vitreous Hf2Si2O5N2, reaction Hf-N + HCl → Hf-Cl + H-N of one molecule with one Hf-N bond, molecule-free starting structure, one bond selected as typical: 2.41 Å long, 5 O and 3 N on the Hf to be attacked, 2 Si and 2 Hf on the outgoing N, whose other bonds lie at 90°, 97° and 129° to it / r²SCAN+rVV10 (remark: a learned potential made the glass) / attacked-Hf Bader charge: 2.56 e / net atomic charge of the leaving N from Bader analysis: -2.16 e
vitreous HfAl2O5, reaction Hf-O + NH3 → Hf-NH2 + H-O of one molecule with one Hf-O bond, at the transition state of one 1.96-Å bond, selected as giving a low product energy, whose attacked Hf carries 6 O and whose leaving O carries 2 Hf set at 139° to the bond / r²SCAN+rVV10 (remark: a learned potential made the glass; other bonds change too; leaves out any barrier to the bond's final parting) / attacked-Hf Bader charge: 2.61 e / net atomic charge of the leaving O from Bader analysis: -1.41 e / Bader charge of the nitrogen from the molecule: -1.52 e / Bader charge q(H) of the transferred atom: 0.54 e